Q: What does r2SCAN give for tetragonal Ca<sub>2</sub>Cu<sub>6</sub>P<sub>5</sub> [I4/mmm]?
A: The V/N is 15 Å³/atom.

Task: estimate the HSE06 result for γ-Ag<sub>2</sub>WO<sub>4</sub>.
Answer: V/N 15 Å³/atom

Task: estimate the r²SCAN+rVV10 result for cubic In<sub>4</sub>SbS<sub>8</sub> [F-43m].
Answer: V/N 24 Å³/atom

Q: What does r2SCAN give for triclinic V<sub>2</sub>OF<sub>5</sub> [P1]?
A: The V/N is 13 Å³/atom.